## Sr4ZnIn, (110) film, about 8 Å thick, with Ga for the outermost In
optB88-vdW results
E$_{vac}$ − E$_F$: 2.88 eV

## BaAg2TiF8 (P2/m)
r2SCAN results
calculated largest spacing between adjacent energy levels near the Fermi level: 2.181 eV
calculated ε(lowest unoccupied) − ε(highest occupied): 2.181 eV

## SrLa4Se5 (I4/mmm)
PET-OMAD-S (machine-learned potential) results
formation energy per atom: -1.90 eV/atom

## DyPd2Sn (Fm-3m), (110) surface, 7.1 Å film
PBEsol results
remark: doubtful
spin polarisation in the vicinity of the Fermi level: -80.70 %

## ZrAuAl2 (Cmcm), (001) surface, 13.4 Å film
r2SCAN results
D(E) averaged from about 0.2 eV below to about 0.2 eV above E$_F$: 0.645 states/eV per atom

## Sr$_3$Pt$_4$Ge$_2$ (C2/m)
PBEsol results
formation energy per atom: -0.80 eV/atom

## CrPtNi$_3$ (C2/m), (010)-oriented surface, film thickness 3.6 Å
PBEsol results
D(E) averaged from about 0.2 eV below to about 0.2 eV above E$_F$: 1.765 states/eV per atom

## CrIr2Rh (Ama2), (100) surface, 8.5 Å film
LDA results
remark: doubtful
D(E) averaged from about 0.2 eV below to about 0.2 eV above E$_F$: 1.152 states/eV per atom
spin polarisation in the vicinity of the Fermi level: 4.30 %
largest atomic spin magnetic moment: 1.937 μB

## CsVCl$_6$ (C2/m)
HSE06 results
volume: 33.3 Å³/atom

## La2Pd3Zn4Al (P-4m2), neutral Pd-on-Zn antisite (site 2 of 3), 30-atom cell
PBEsol results
D(E) averaged from about 0.4 eV below to about 0.4 eV above E$_F$: 0.529 states/eV per atom

## Ba$_5$Bi$_2$O$_2$ (C2/m)
PBEsol results
compression modulus: 29 GPa

## CsCl-type FeSi
r²SCAN+rVV10 results
remark: doubtful: the average over energy may be far from the value at the Fermi level itself, and can even change the other way
D(E) averaged from about 0.4 eV below to about 0.4 eV above E$_F$: 0.456 states/eV per atom

## ZnMoO4 (P2/c), Si substituting for Mo, 1 in 4
r2SCAN results
total magnetization of the cell: 2 μB
largest atomic spin magnetic moment: 0.668 μB

## Ba$_3$SnN (Pm$\bar{3}$m), neutral point defect V$_{\mathrm{N}}$, 40-atom supercell
r2SCAN results
remark: doubtful
D(E) averaged from about 0.4 eV below to about 0.4 eV above E$_F$: 0.970 states/eV per atom

## Co5Pt3Ni6 (P3m1)
LDA results
D(E) averaged from about 0.4 eV below to about 0.4 eV above E$_F$: 1.327 states/eV per atom
spin polarisation in the vicinity of the Fermi level: -60.22 %
largest atomic spin magnetic moment: 1.795 μB

## Fe$_{10}$Si (C2/m), (100)-oriented surface, film thickness 9.9 Å
r2SCAN results
E$_{vac}$ − E$_F$: 3.92 eV

## CuV$_2$O$_6$ (P$\bar{1}$)
PBEsol results
volume: 12.6 Å³/atom

## Sr$_2$RhNi$_3$Sb$_4$ (P$\bar{4}$m2), neutral point defect V$_{\mathrm{Ni}}$ (5-fold site), 30-atom supercell
PBEsol results
D(E) averaged from about 0.4 eV below to about 0.4 eV above E$_F$: 0.623 states/eV per atom

## Ba$_2$ZrRuO$_6$ (Fm$\bar{3}$m), neutral point defect V$_{\mathrm{O}}$, 30-atom cell, μ$_i$ = μ$_i$(pure element)
PBEsol results
formation energy: 4.69 eV

## In$_5$Ga$_2$Sn$_4$ (C2/m)
r2SCAN results
D(E) averaged from about 0.4 eV below to about 0.4 eV above E$_F$: 0.446 states/eV per atom

## La$_2$NiS (Cmcm), (001)-oriented surface, film thickness 8.2 Å
HSE06 results
remark: doubtful: it includes the strain energy of another functional's geometry
surface energy γ: 0.99 J/m^2

## PtAu$_3$ (P$\bar{6}$m2), (11$\bar{2}$0)-oriented surface, film thickness 8.4 Å
r²SCAN+SOC results
remark: doubtful
D(E) averaged from about 0.2 eV below to about 0.2 eV above E$_F$: 0.429 states/eV per atom

## CaCoNiGe$_2$ (I$\bar{4}$m2)
r2SCAN results
net magnetization: 0.22 μB per atom

## ordered NiBr$_{1.5}$Cl$_{0.5}$ (P1)
r²SCAN+rVV10 results
enthalpy of mixing ΔH$_{mix}$ from the P21/c end members NiCl$_2$ and NiBr$_2$: 2.986 meV atom⁻¹

## Sc3Hf4Zr4 (P-1), neutral Hf vacancy (next to 2 Hf, 5 Sc and 5 Zr), 44-atom cell, from the pure elements
HSE06 results
remark: doubtful: it includes the strain energy of another functional's geometry
formation energy: 2.02 eV

## NiI3 (R-3), sheet, 1 layer
r²SCAN+rVV10 results
E$_{vac}$ − E$_F$: 5.95 eV

## MgRuRhSi (F$\bar{4}$3m), point defect Ge$_{\mathrm{Si}}$, 1 in every 8 substituted
r²SCAN+SOC results
D(E) averaged from about 0.4 eV below to about 0.4 eV above E$_F$: 0.336 states/eV per atom

## Zr$_5$Te$_4$ (I4/m), point defect Co$_{\mathrm{Zr}}$ (12-fold site), 1 in every 15 substituted
r2SCAN results
D(E) averaged from about 0.4 eV below to about 0.4 eV above E$_F$: 0.533 states/eV per atom
spin polarisation in the vicinity of the Fermi level: -0.56 %
total magnetization of the cell: 2.063 μB
largest atomic spin magnetic moment: 2.001 μB

## BaTl$_2$W$_2$O$_8$ (R$\bar{3}$m)
r2SCAN results
remark: doubtful
effective mass of electrons: 1.71 m₀

## MgNiO$_3$ (R$\bar{3}$)
HSE06 results
formation energy per atom: -1.58 eV/atom

## NiAuSn$_2$ (Pmmn), (100)-oriented surface, film thickness 7.7 Å
PBEsol results
D(E) averaged from about 0.2 eV below to about 0.2 eV above E$_F$: 0.538 states/eV per atom

## PtCu$_5$ (P2/m), (001)-oriented surface, film thickness 12.5 Å
PBEsol results
E$_{vac}$ − E$_F$: 4.99 eV